1. hydroxylated monoclinic HfO2(-111), with 2.3 terminal OH and 2.3 bridging OH per nm², gain peak (mostly the O-H stretch of OH bonded to two Hf) in the infrared difference spectrum (after less before, reacting groups only, field normal to the surface, 20 cm-1 line width) of the step OH* + EtSH → SEt* + H2O, 1.3 nm² cell: r2SCAN+rVV10 (remark: such values missed their lab check in r2SCAN+rVV10; the product may have lower forms) harmonic wavenumber 3782 cm-1
2. amorphous Si3N4 with 4.3 NH2 and 4.3 NH per nm², band of the antisymmetric N-H stretch of NH2 bonded to Si (the higher in wavenumber of 2 such; one mode per cell), 1.2 nm² cell: rev-vdW-DF2 (remark: such values missed their lab check in r2SCAN+rVV10; one small patch, and a learned potential made the glass) harmonic wavenumber 3500 cm-1
3. silicon (100)-(2×1) surface with one OH group and one hydrogen atom per dimer and the groups lined up on one side of the row, band of the bend of OH bonded to Si (3 modes per cell) at the reacting site before the step O-H* + HfCl4 → O-HfCl3* + HCl, 1.2 nm² cell: r2SCAN+rVV10 harmonic wavenumber (intensity-weighted mean) 900 cm-1, harmonic wavenumber with D in place of H 658 cm-1
4. hydroxyl-terminated α-Al₂O₃(0001) (15.3 μ-OH/nm²), band of the symmetric Si-Cl stretch of Cl bonded to Si (mixed with the motion of the slab's own bonds; skeletal bend at Si bonded to three Cl and O; one mode per cell) at the reacting site after the step O-H* + SiCl4 → O-SiCl3* + HCl, 1.4 nm² cell: rev-vdW-DF2 (remark: such values missed their lab check in r2SCAN+rVV10; the product may have lower forms; less sure, as it couples to atoms that were held) harmonic wavenumber 423 cm-1
5. 4H-SiC (P6₃mc, hexagonal), N–N complex (Nᵢ–Nᵢ), 4H polytype, charge 0, C1 symmetry, local vibrational mode: the 5th highest of 5 found about its light atoms, in a phonon gap: r2SCAN (remark: its lab check passed, but had no case like this) harmonic wavenumber 709 cm-1, harmonic wavenumber (¹⁵N in place of ¹⁴N at both of the defect's N) 706 cm-1
6. α-cristobalite SiO₂(101) with a surface NH₂ density of 4.9 nm⁻², band of the rock of NH2 bonded to Si (4 modes per cell) at the reacting site after the step N-H* + HfCl4 → N-HfCl3* + HCl, 1.6 nm² cell: PBEsol (remark: such values missed their lab check in r2SCAN+rVV10; one of several forms of this termination; the product may have lower forms; less sure, as it couples to atoms that were held) harmonic wavenumber (intensity-weighted mean) 847 cm-1
7. zincblende InP (F4̄3m, cubic), P–Si complex (P_In–Si_In), charge +1, Cs symmetry, local vibrational mode: the 9th highest of 10 found about its light atoms, in a phonon gap: r2SCAN (remark: its lab check passed, but had no case like this; the defect has a further local mode, which wasn't calculated; further local modes may be missing) harmonic wavenumber 207 cm-1, harmonic wavenumber (³⁰Si in place of ²⁸Si at the defect's Si) 205 cm-1